Calculated properties

tetragonal CaTiO3 (I4/mcm) was studied in HSE, where its lattice constant a equals 5.357 Å, its lattice constant c equals 7.747 Å, its density equals 4.062 g/cm³, its mean distance to the nearest neighbour equals 2.037 Å and its mean distance from O to its 2 nearest neighbours equals 1.940 Å. As measured, it has a = 5.498, c = 7.783 Å (tetragonal, high-temperature phase, between 1498 and 1634 K). As measured, CaTiO3 (perovskite, Pnma) has a density of 3.98 g/cm³.
H1 O1 Se1 Y1 (P2$_1$/m, monoclinic) was studied in GGA-PBEsol, where its elastic Debye temperature equals 314.7 K.
Within GGA-PBEsol, Ge2 Ni2 Pd4 Si1 (Amm2, orthorhombic) (remark: without LO-TO splitting) is found to have a highest zone-center phonon of 384 cm⁻¹.
The (100) surface of Ti5In2Sn (I4/mmm) (4.1 Å film) was studied in HISS (remark: doubtful: it includes the strain energy of another functional's geometry), where its surface energy equals 1.66 J/m².